{"formula": "Zr₂NiPdCu₂Ga₂", "sg": "P4̄m2, no. 115", "xc": "DFT (r2SCAN)", "real part of the dielectric function at 633 nm": 3.9, "optical dielectric constant (imaginary part, 633 nm)": 16}
{"formula": "RbAgPtBr₆", "sg": "P312, no. 149", "xc": "r2SCAN+rVV10", "volume [Å^3/atom]": 34.0}